Simulation summary

| compound | space group | system | observed | functional | remark | result |
|---|---|---|---|---|---|---|
| zinc oxide (ZnO) | - | +2% biaxial strain in the (0001) plane, other dimensions held | unstrained ZnO (wurtzite, P63mc): hole mass = 0.59 m_e (single value) | DFT-r2SCAN | - | hole mass (harmonic mean over directions) 0.536 m_e; energy relative to the unstrained cell 9.469 meV/atom; mean in-plane stress, positive in tension 6.219 GPa |
| Ga$_{2}$AlP$_{2}$As | I$\bar{4}$m2, no. 119 | - | - | DFT-PBEsol | - | hole mass (harmonic mean over directions) 0.217 m_e; shear modulus (Hill average) 47.24 GPa; Young's modulus (Hill average) 118.5 GPa; elastic constant C11 153.0 GPa; elastic constant C12 30.33 GPa |
| rutile SnO2 | P42/mnm | -0.5% biaxial strain in the (001) plane | - | DFT-PBE | - | hole mass (harmonic mean over directions) 1.478 m_e |
| InAl$_{2}$P$_{2}$As | I$\bar{4}$m2, no. 119 | on the lattice of InAl2P2Sb | - | DFT (LDA) | - | hole mass (harmonic mean over directions) 0.204 m_e |
| cubic rubidium sulfide | - | - | - | PBE+D4 | doubtful | hole mass (harmonic mean over directions) 2.715 m_e |
| sodium chloride (NaCl) | - | - | - | rSCAN | - | hole mass (harmonic mean over directions) 1.349 m_e |
| B$_{2}$PN | Cm, no. 8 | - | - | DFT-PBEsol | - | hole mass (harmonic mean over directions) 0.466 m_e; shear modulus (Hill average) 199.2 GPa; Young's modulus (Hill average) 463.1 GPa; highest zone-centre vibration of the computed cell 977.2 cm⁻¹; energy of mixing from BN and BP in the P63mc structure 514.0 meV/atom; Poisson's ratio (Hill average) 0.163 |
| YScGaN$_{3}$ | P3m1, no. 156 | -2.25% biaxial strain in the (0001) plane, other dimensions held | - | rVV10 | - | hole mass (harmonic mean over directions) 0.623 m_e |
| c-boron nitride | - | -1.2% uniaxial strain along [110] | - | DFT-PBEsol | - | hole mass (harmonic mean over directions) 0.541 m_e; energy relative to the unstrained cell 2.745 meV/atom; uniaxial stress, positive in tension -11.28 GPa |
| wurtzite beryllium sulfide | P6$_{3}$mc, no. 186 | - | - | LDA (VWN) | - | hole mass (harmonic mean over directions) 0.571 m_e |
| magnesium cyanamide (MgCN$_{2}$) | R$\bar{3}$m, no. 166 | - | - | DFT-PBEsol | - | hole mass (harmonic mean over directions) 1.173 m_e |
| cristobalite-type boron phosphate | I$\bar{4}$, no. 82 | - | - | DFT-r2SCAN | doubtful | hole mass (harmonic mean over directions) 3.649 m_e |
| GaAlO3 | R3m | +0.5% biaxial strain in the (0001) plane | - | PBE+D3(BJ) | - | hole mass (harmonic mean over directions) 0.787 m_e; shear modulus (Hill average) 43.58 GPa; Young's modulus (Hill average) 114.8 GPa; elastic constant C11 282.4 GPa; elastic constant C12 160.5 GPa |
| zincblende zinc sulfide | - | -1% uniaxial strain along [110] | unstrained ZnS (zincblende, F-43m): hole mass = 0.59 m_e (300 K) | PBE+D3 | - | hole mass (harmonic mean over directions) 0.381 m_e; energy relative to the unstrained cell 0.584 meV/atom; uniaxial stress, positive in tension -1.041 GPa |
| zinc-blende AlP | F-43m | at 6 GPa | - | PBEsol+D3 | - | hole mass (harmonic mean over directions) 0.359 m_e |
| anatase titanium dioxide | I4$_{1}$/amd, no. 141 | at 7.5 GPa | TiO2 (anatase, I41/amd) at ambient pressure: hole mass = 0.8 m_e (298 K) | DFT-r2SCAN | - | hole mass (harmonic mean over directions) 1.411 m_e |
| ScInN$_{2}$ | P$\bar{4}$m2, no. 115 | - | - | WC | - | hole mass (harmonic mean over directions) 1.110 m_e |
| rocksalt cesium hydride | Fm$\bar{3}$m, no. 225 | - | - | DFT (LDA) | - | hole mass (harmonic mean over directions) 0.528 m_e; shear modulus (Hill average) 8.00 GPa; Young's modulus (Hill average) 19.64 GPa; elastic constant C11 34.07 GPa; elastic constant C12 1.00 GPa; elastic constant C44 4.69 GPa |
| GaBP$_{2}$ | R3m, no. 160 | - | - | DFT (LDA) | doubtful: the gap is so narrow that the bands may be inverted | hole mass (harmonic mean over directions) 0.259 m_e |
| TiSiC2 | P-4m2 | - | - | DFT-PBEsol | - | hole mass (harmonic mean over directions) 1.193 m_e; shear modulus (Hill average) 56.95 GPa; Young's modulus (Hill average) 155.3 GPa; elastic constant C11 359.0 GPa; elastic constant C12 67.89 GPa |
| InAl2N3 | I-4m2 | -1.5% biaxial strain in the (001) plane | - | DFT-PBEsol | doubtful | hole mass (harmonic mean over directions) 0.500 m_e |
| AlBN$_{2}$ | P$\bar{4}$m2, no. 115 | +1.5% shear strain between [001] and [100] | - | DFT (LDA) | doubtful | hole mass (harmonic mean over directions) 0.922 m_e |
| marcasite-type OsAs$_{2}$ | - | - | - | DFT-PBEsol | - | hole mass (harmonic mean over directions) 1.176 m_e |
| NaMgAs | P4/nmm, no. 129 | +1% biaxial strain in the (001) plane | - | TASK | - | hole mass (harmonic mean over directions) 0.514 m_e |
| lithium arsenide (Li$_{3}$As) | Fm$\bar{3}$m, no. 225 | on the lattice of Li3Sb | - | DFT-PBE | - | hole mass (harmonic mean over directions) 0.360 m_e |
| cadmium telluride (CdTe) | - | -1.5% biaxial strain in the (110) plane, other dimensions held | unstrained CdTe (zincblende, F-43m): hole mass = 0.66 m_e (77 K) | PBEsol+D3 | - | hole mass (harmonic mean over directions) 0.137 m_e |
| calcium cyanamide (CaCN$_{2}$) | R$\bar{3}$m, no. 166 | at 6 GPa | - | DFT-r2SCAN | - | hole mass (harmonic mean over directions) 0.809 m_e |
| zinc-blende GaP | F-43m | - | hole mass = 0.5 m_e (298 K) | DFT-PBEsol | - | hole mass (harmonic mean over directions) 0.207 m_e |
| NaTlSe$_{2}$ | R$\bar{3}$m, no. 166 | - | - | DFT-r2SCAN | doubtful | hole mass (harmonic mean over directions) 0.716 m_e |
| InAl$_{3}$P$_{4}$ | P$\bar{4}$m2, no. 115 | - | - | PBEsol+D3 | - | hole mass (harmonic mean over directions) 0.305 m_e |
| hexagonal lanthanum oxysulfide | - | at 4 GPa | - | DFT-PBEsol | - | hole mass (harmonic mean over directions) 1.564 m_e; shear modulus (Hill average) 57.05 GPa; Young's modulus (Hill average) 148.7 GPa; elastic constant C11 197.3 GPa; elastic constant C12 100.7 GPa |
| ScAlN$_{2}$ | R3m, no. 160 | - | - | rSCAN | doubtful | hole mass (harmonic mean over directions) 4.185 m_e |